Simulation summary

We ran LAK + Boltzmann transport with a constant mean free path on MgNi3B2 [P6422] (r2SCAN structure) (remark: not checked against measurements) and found that its transverse orbital magnetoresistance Δρ/ρ (averaged over three axes, with field times mean free path at 100 T nm) is 1.9 %, its transverse orbital magnetoresistance Δρ/ρ (averaged over three axes, with field times mean free path at 1000 T nm) is 62 %, its longitudinal orbital magnetoresistance Δρ/ρ (averaged over three axes, with field times mean free path at 100 T nm) is 0.75 % and its longitudinal orbital magnetoresistance Δρ/ρ (averaged over three axes, with field times mean free path at 1000 T nm) is 20 %.

We ran PBEsol + Boltzmann transport with a constant mean free path on Li4Ba3Sn8 [C2/m] (r2SCAN structure, axes b < c < a) (remark: not checked against measurements) and found that its transverse orbital magnetoresistance Δρ/ρ (averaged over three axes, with field times mean free path at 100 T nm) is 2.8 %, its transverse orbital magnetoresistance Δρ/ρ (averaged over three axes, with field times mean free path at 1000 T nm) is 81 %, its longitudinal orbital magnetoresistance Δρ/ρ (averaged over three axes, with field times mean free path at 100 T nm) is 1.2 % and its longitudinal orbital magnetoresistance Δρ/ρ (averaged over three axes, with field times mean free path at 1000 T nm) is 24 %.

We ran r2SCAN with spin–orbit coupling + Boltzmann transport with a constant mean free path on SrAg2Si2 [I4/mmm] (r2SCAN structure) (remark: not checked against measurements) and found that its transverse orbital magnetoresistance Δρ/ρ (averaged over three axes, with field times mean free path at 100 T nm) is 0.43 %, its transverse orbital magnetoresistance Δρ/ρ (averaged over three axes, with field times mean free path at 1000 T nm) is 19 %, its longitudinal orbital magnetoresistance Δρ/ρ (averaged over three axes, with field times mean free path at 100 T nm) is 0.24 % and its longitudinal orbital magnetoresistance Δρ/ρ (averaged over three axes, with field times mean free path at 1000 T nm) is 12 %.

We ran r2SCAN + Boltzmann transport with a constant mean free path on LuRhGe [Pnma] (r2SCAN structure, axes b < a < c) (remark: not checked against measurements) and found that its transverse orbital magnetoresistance Δρ/ρ (averaged over three axes, with field times mean free path at 100 T nm) is 0.77 %, its transverse orbital magnetoresistance Δρ/ρ (averaged over three axes, with field times mean free path at 1000 T nm) is 24 %, its longitudinal orbital magnetoresistance Δρ/ρ (averaged over three axes, with field times mean free path at 100 T nm) is 0.41 % and its longitudinal orbital magnetoresistance Δρ/ρ (averaged over three axes, with field times mean free path at 1000 T nm) is 11 %.